{"formula": "monoclinic InGa2CrSe6", "sg": "C2/c", "xc": "r2SCAN", "nearest neighbours (Ga–Se) [Å]": 2.38, "nearest neighbours (Cr–Se) [Å]": 2.56, "nearest neighbours (In–Se) [Å]": 2.70}
{"formula": "tetragonal CaMgSi2P4", "sg": "I-4", "xc": "r2SCAN", "nearest neighbours (Si–P) [Å]": 2.22, "nearest neighbours (Mg–P) [Å]": 2.65, "nearest neighbours (Ca–P) [Å]": 2.82}
{"formula": "monoclinic LaZnCl5", "sg": "C2/c", "xc": "r²SCAN+rVV10", "nearest neighbours (Zn–Cl) [Å]": 2.26, "nearest neighbours (La–Cl) [Å]": 2.77}
{"formula": "tetragonal Pt2Ga2Bi", "sg": "I4/mmm", "xc": "r2SCAN", "nearest neighbours (Pt–Ga) [Å]": 2.54, "nearest neighbours (Pt–Bi) [Å]": 3.11}
{"formula": "Ti8C3ON3", "sg": "R-3m", "xc": "r2SCAN", "nearest neighbours (Ti–O) [Å]": 2.11, "nearest neighbours (Ti–C) [Å]": 2.12, "nearest neighbours (Ti–N) [Å]": 2.13}
{"formula": "monoclinic MgTi11O20", "sg": "Cm", "xc": "r²SCAN+U", "nearest neighbours (Ti–O) [Å]": 1.79, "nearest neighbours (Mg–O) [Å]": 2.00}
{"formula": "monoclinic CsPuCl6", "sg": "C2/m", "xc": "r²SCAN+rVV10", "nearest neighbours (Pu–Cl) [Å]": 2.50, "nearest neighbours (Cs–Cl) [Å]": 3.65}
{"formula": "WCr3", "sg": "Cmcm", "xc": "r2SCAN", "nearest neighbours (Cr–Cr) [Å]": 2.56, "nearest neighbours (W–Cr) [Å]": 2.57}
{"formula": "cubic Mg2IrAu", "sg": "Fm-3m", "xc": "r2SCAN", "nearest neighbours (Mg–Au) [Å]": 2.74, "nearest neighbours (Mg–Ir) [Å]": 2.74}
{"formula": "monoclinic C12H12Br2CdN2", "sg": "C2/c", "xc": "r²SCAN+rVV10", "nearest neighbours (H–C) [Å]": 1.08, "nearest neighbours (N–C) [Å]": 1.33, "nearest neighbours (C–C) [Å]": 1.38, "nearest neighbours (N–Cd) [Å]": 2.35, "nearest neighbours (Cd–Br) [Å]": 2.71}
{"formula": "orthorhombic RbTlCu2Se2", "sg": "Cmcm", "xc": "r²SCAN+rVV10", "nearest neighbours (Cu–Se) [Å]": 2.26, "nearest neighbours (Tl–Cu) [Å]": 3.08, "nearest neighbours (Rb–Se) [Å]": 3.52}
{"formula": "tetragonal Ti3InAl2", "sg": "P4/mmm", "xc": "r2SCAN", "nearest neighbours (Ti–Al) [Å]": 2.80, "nearest neighbours (In–In) [Å]": 2.88}
{"formula": "MnCrTiO6", "sg": "P42nm", "xc": "r²SCAN+U", "nearest neighbours (Mn–O) [Å]": 1.89, "nearest neighbours (Cr–O) [Å]": 1.90, "nearest neighbours (Ti–O) [Å]": 1.92}
{"formula": "cubic YAu3", "sg": "Pm-3n", "xc": "r2SCAN", "nearest neighbours (Au–Au) [Å]": 2.71, "nearest neighbours (Y–Au) [Å]": 3.03}
{"formula": "monoclinic Fe2V4O13", "sg": "P2_1/c", "xc": "r²SCAN+U", "nearest neighbours (V–O) [Å]": 1.65, "nearest neighbours (Fe–O) [Å]": 1.96}
{"formula": "tetragonal Zr2Co2In", "sg": "P4/mbm", "xc": "r2SCAN", "nearest neighbours (Co–Co) [Å]": 2.40, "nearest neighbours (Zr–Co) [Å]": 2.71, "nearest neighbours (Co–In) [Å]": 2.89}